Simulation summary

crystal  space group  system  theory  result  lab value
Mg5Rh3  I4/mmm  interstitial helium atom (He(i))  r²SCAN  net cell magnetic moment change ΔM for one added He atom 0.00 Bohr magnetons  -
Sr2TmNbO6  Imm2  -  r²SCAN+rVV10  heat of formation -3.4 eV per atom  -
Cd3Zn2TeSe4  Imm2  Ti on Cd's site  the study of a defect in HSE06 (with r²SCAN+rVV10's lattice and size correction)  HSE06 donor charge transition level below the conduction band minimum 0.36 eV; depth of the deepest CTL from the closest band edge (HSE06 hybrid functional) 0.36 eV  -
indium vanadate-III  -  -  r²SCAN+rVV10  depth of the hole polaron level 1.17 eV; self-trapped hole (STH) binding energy 0.281 eV  -
CaGa2P2  P6_3/mmc  -  evGW0 from r²SCAN  smallest direct gap from eigenvalue self-consistent GW0 1.84 eV  -
bct Sn  I4/mmm  (001) surface  r²SCAN  work function Φ 4.1 eV  Sn (phase not stated): work function 4.42 eV (polycrystal, not well substantiated, contact potential difference)
dihafnium nitride  P4_2/mnm  -  r²SCAN  ρ_calc 13.37 g/cc; signed distance to the hull of all other phases (positive above) 13 meV/atom; E_coh 7.19 eV per atom; D(EF) 0.40 per eV per atom  -
Cu3VSe4  P-43m  -  r²SCAN  heat of formation -0.6 eV per atom  -
Nb3W5  R-3m  (01-12) surface  r²SCAN  work function Φ 4.6 eV  -
Ti8GeSi7  P-1  interstitial C  r²SCAN  binding energy of a single interstitial C atom -1.56 eV; relaxation volume of one C interstitial 4.9 Å^3; net cell magnetic moment change ΔM for one added C atom 0.00 Bohr magnetons  -
La3NiIr2  Cmcm  -  r²SCAN  V/N 24 Å³ per atom  -
Ho5Tl4  P63/mcm  (21-32) surface  PBEsol  work function Φ 3.6 eV  -
ZrBi2(1 2 0) surface  Pnnm  -  r²SCAN  surface formation energy 0.8 J/m²  -
Ag2ZnSiTe4  I-4  temperature: 300, carriers: electrons, doping: 19  strained cells' stresses (r²SCAN+rVV10)  longitudinal elastic constant supplied to AMSET 73 GPa  -
Ga2SiSe  I-42d  -  r²SCAN, without spin-orbit coupling, over all directions  electron effective mass m* 0.24 mₑ  -
Ta12Al8C3S  R32  no spin  r²SCAN  V/N 15 Å³ per atom  -